First-principles data

- BiAuTe2 (R-3m): PET-OMat-S (machine-learned potential) heat of formation -0.09 eV/atom